Calculated properties

r2SCAN+SOC gives trigonal Sn₃CuAg₈ (space group P3m1) (remark: doubtful) a density of states within about 0.4 eV of the Fermi level of 0.348 states/eV per atom.